Relaxed structures from a DFT study of C on S's site in WS2 (P63/mmc); 2H polytype, at the measured lattice

They can include metastable forms, forms that only their symmetry keeps from distorting, and reference structures, such as a clean host or a free molecule. Many lattices were held, and may come from another functional. Learned potentials proposed many of the starting structures, and made any amorphous part.

A supercell with the defect (1 C, 47 S and 24 W atoms, charge -2), relaxed in r2SCAN:
72
Lattice="-9.459 5.4612 0 -9.459 -5.4612 0 3.153 0 12.323" pbc="T T T"
S -6.304 3.635 1.368
S -7.886 -4.563 1.531
S -12.613 -1.821 1.531
S -9.455 -1.831 1.525
S -6.304 -1.835 1.534
S -3.152 -1.831 1.528
S -14.181 0.897 1.534
S -11.023 0.905 1.535
S -7.871 0.903 1.533
S -4.735 0.903 1.531
S -1.585 0.906 1.534
S -9.454 3.64 1.531
W -6.304 -3.654 3.092
W -9.469 -3.646 3.097
W -14.27 -0.968 3.079
W -11.019 -0.917 3.096
W -7.878 -0.93 3.095
W -4.729 -0.93 3.094
W -1.586 -0.914 3.096
W -12.596 1.814 3.098
W -9.448 1.816 3.093
W -3.16 1.817 3.093
W -6.302 1.915 3.075
W -7.795 4.496 3.077
C -6.304 3.637 4.15
S -7.873 -4.597 4.65
S -12.645 -1.814 4.65
S -7.848 0.931 4.648
S -4.759 0.93 4.648
S -9.42 3.647 4.648
S -9.453 -1.831 4.672
S -6.304 -1.837 4.657
S -3.153 -1.829 4.671
S -14.196 0.864 4.65
S -11.022 0.903 4.656
S -1.585 0.905 4.655
S -9.462 -3.635 7.668
S -6.31 -3.636 7.667
S -14.196 -0.905 7.663
S -11.041 -0.902 7.667
S -7.886 -0.903 7.668
S -4.734 -0.904 7.668
S -1.579 -0.903 7.668
S -12.616 1.827 7.668
S -9.46 1.829 7.668
S -6.31 1.834 7.662
S -3.159 1.83 7.664
S -7.88 4.557 7.665
W -7.886 -4.545 9.234
W -12.617 -1.811 9.233
W -9.465 -1.812 9.232
W -6.311 -1.815 9.234
W -3.157 -1.812 9.234
W -14.194 0.917 9.232
W -11.039 0.919 9.233
W -7.883 0.92 9.232
W -4.734 0.921 9.23
W -1.584 0.921 9.232
W -9.46 3.65 9.233
W -6.308 3.649 9.235
S -9.465 -3.632 10.801
S -6.31 -3.634 10.801
S -14.192 -0.901 10.801
S -11.039 -0.901 10.799
S -7.887 -0.902 10.798
S -4.733 -0.901 10.799
S -1.58 -0.901 10.798
S -12.616 1.827 10.8
S -9.46 1.827 10.798
S -6.307 1.829 10.802
S -3.158 1.829 10.799
S -7.885 4.559 10.801

A supercell with the defect (1 C, 47 S and 24 W atoms, charge -2), relaxed in HSE06:
72
Lattice="-9.459 5.4612 0 -9.459 -5.4612 0 3.153 0 12.323" pbc="T T T"
S -6.304 3.635 1.378
S -7.886 -4.565 1.545
S -12.614 -1.82 1.545
S -9.455 -1.831 1.538
S -6.304 -1.838 1.545
S -3.152 -1.831 1.54
S -14.181 0.895 1.547
S -11.02 0.906 1.547
S -7.869 0.904 1.547
S -4.737 0.904 1.546
S -1.588 0.908 1.546
S -9.453 3.641 1.545
W -6.303 -3.655 3.092
W -9.471 -3.647 3.096
W -14.273 -0.969 3.079
W -11.018 -0.914 3.096
W -7.876 -0.932 3.095
W -4.73 -0.932 3.095
W -1.587 -0.911 3.096
W -12.594 1.813 3.097
W -9.447 1.817 3.094
W -3.161 1.818 3.094
W -6.303 1.92 3.075
W -7.793 4.494 3.077
C -6.304 3.637 4.144
S -7.874 -4.598 4.638
S -12.645 -1.812 4.638
S -6.303 -1.839 4.645
S -14.194 0.863 4.638
S -11.02 0.905 4.644
S -7.847 0.929 4.636
S -4.76 0.928 4.636
S -1.587 0.906 4.644
S -9.42 3.649 4.636
S -9.453 -1.831 4.659
S -3.152 -1.83 4.658
S -9.462 -3.634 7.679
S -6.31 -3.636 7.679
S -14.195 -0.905 7.675
S -11.041 -0.902 7.679
S -7.886 -0.903 7.679
S -4.734 -0.904 7.679
S -1.579 -0.903 7.68
S -12.616 1.827 7.68
S -9.46 1.829 7.679
S -6.31 1.834 7.675
S -3.159 1.83 7.676
S -7.881 4.557 7.676
W -7.887 -4.545 9.233
W -12.618 -1.811 9.233
W -9.465 -1.812 9.232
W -6.311 -1.815 9.234
W -3.157 -1.812 9.233
W -14.193 0.917 9.232
W -11.039 0.919 9.232
W -7.884 0.92 9.232
W -4.735 0.92 9.23
W -1.583 0.92 9.231
W -9.461 3.65 9.233
W -6.309 3.649 9.234
S -9.464 -3.632 10.788
S -6.31 -3.634 10.788
S -14.192 -0.901 10.788
S -11.039 -0.902 10.787
S -7.886 -0.902 10.786
S -4.733 -0.901 10.786
S -1.58 -0.901 10.786
S -12.616 1.827 10.787
S -9.461 1.828 10.786
S -6.308 1.829 10.788
S -3.158 1.828 10.787
S -7.886 4.559 10.788

A supercell with the defect (1 C, 47 S and 24 W atoms, charge -2), relaxed in PBEsol:
72
Lattice="-9.459 5.4612 0 -9.459 -5.4612 0 3.153 0 12.323" pbc="T T T"
S -6.302 3.632 1.368
S -7.884 -4.565 1.529
S -12.611 -1.825 1.529
S -9.454 -1.834 1.522
S -6.303 -1.837 1.532
S -3.151 -1.834 1.526
S -14.181 0.895 1.533
S -11.023 0.901 1.534
S -7.871 0.9 1.53
S -4.733 0.9 1.529
S -1.583 0.903 1.533
S -9.454 3.636 1.529
W -6.303 -3.655 3.09
W -9.466 -3.647 3.096
W -14.264 -0.968 3.078
W -11.017 -0.923 3.095
W -7.879 -0.932 3.093
W -4.726 -0.932 3.093
W -1.585 -0.919 3.094
W -12.597 1.811 3.097
W -9.448 1.812 3.092
W -3.156 1.813 3.092
W -6.301 1.907 3.072
W -7.799 4.496 3.076
C -6.303 3.634 4.141
S -7.872 -4.598 4.648
S -12.641 -1.817 4.648
S -14.194 0.863 4.649
S -7.847 0.926 4.645
S -4.757 0.926 4.646
S -9.421 3.644 4.645
S -9.451 -1.834 4.673
S -6.303 -1.838 4.656
S -3.152 -1.832 4.67
S -11.023 0.898 4.655
S -1.582 0.901 4.655
S -9.463 -3.632 7.668
S -6.311 -3.635 7.667
S -14.195 -0.902 7.665
S -11.043 -0.9 7.666
S -7.888 -0.9 7.667
S -4.735 -0.902 7.667
S -1.58 -0.9 7.668
S -12.617 1.83 7.668
S -9.46 1.831 7.668
S -6.311 1.837 7.665
S -3.161 1.834 7.663
S -7.881 4.561 7.668
W -7.887 -4.541 9.236
W -12.618 -1.808 9.236
W -9.468 -1.809 9.233
W -6.312 -1.813 9.235
W -3.159 -1.809 9.234
W -14.195 0.92 9.234
W -11.041 0.921 9.234
W -7.884 0.922 9.234
W -4.735 0.924 9.232
W -1.586 0.925 9.232
W -9.462 3.653 9.235
W -6.308 3.653 9.238
S -9.467 -3.629 10.803
S -6.311 -3.631 10.804
S -14.191 -0.898 10.806
S -11.041 -0.899 10.804
S -7.888 -0.9 10.8
S -4.735 -0.899 10.8
S -1.582 -0.897 10.8
S -12.617 1.83 10.803
S -9.462 1.83 10.8
S -6.307 1.831 10.805
S -3.159 1.833 10.804
S -7.887 4.562 10.803

A supercell with the defect (1 C, 47 S and 24 W atoms, charge -2), relaxed in RPBE:
72
Lattice="-9.459 5.4612 0 -9.459 -5.4612 0 3.153 0 12.323" pbc="T T T"
S -6.303 3.632 1.358
S -7.885 -4.565 1.514
S -12.612 -1.825 1.513
S -9.455 -1.833 1.507
S -6.304 -1.836 1.517
S -3.152 -1.833 1.51
S -14.181 0.896 1.517
S -11.024 0.901 1.519
S -7.872 0.901 1.515
S -4.734 0.901 1.513
S -1.583 0.903 1.517
S -9.455 3.636 1.514
W -6.303 -3.656 3.091
W -9.466 -3.647 3.097
W -14.265 -0.968 3.081
W -11.019 -0.923 3.096
W -7.879 -0.931 3.094
W -4.727 -0.931 3.094
W -1.585 -0.919 3.096
W -12.598 1.811 3.098
W -9.449 1.812 3.093
W -3.158 1.814 3.093
W -6.302 1.906 3.075
W -7.8 4.496 3.079
C -6.304 3.634 4.165
S -7.872 -4.598 4.667
S -12.644 -1.818 4.667
S -9.452 -1.833 4.69
S -6.304 -1.838 4.673
S -3.153 -1.831 4.688
S -14.196 0.863 4.668
S -11.024 0.899 4.672
S -7.849 0.928 4.665
S -4.757 0.928 4.665
S -1.583 0.902 4.672
S -9.421 3.643 4.665
S -6.31 -3.634 7.649
S -14.196 -0.903 7.644
S -11.041 -0.9 7.649
S -6.31 1.838 7.644
S -3.16 1.833 7.646
S -7.88 4.559 7.647
S -9.462 -3.632 7.651
S -7.886 -0.901 7.65
S -4.735 -0.902 7.65
S -1.579 -0.901 7.652
S -12.616 1.83 7.651
S -9.46 1.831 7.651
W -7.886 -4.542 9.234
W -12.618 -1.808 9.233
W -9.466 -1.81 9.232
W -6.312 -1.813 9.234
W -3.158 -1.809 9.234
W -14.194 0.92 9.232
W -11.04 0.921 9.233
W -7.883 0.922 9.232
W -4.735 0.924 9.23
W -1.585 0.924 9.231
W -9.461 3.652 9.233
W -6.308 3.652 9.234
S -9.465 -3.63 10.818
S -6.31 -3.632 10.818
S -14.192 -0.899 10.819
S -11.04 -0.899 10.817
S -7.887 -0.899 10.815
S -4.734 -0.898 10.816
S -1.58 -0.898 10.815
S -12.617 1.829 10.818
S -9.461 1.83 10.815
S -6.307 1.831 10.818
S -3.159 1.832 10.817
S -7.885 4.561 10.817
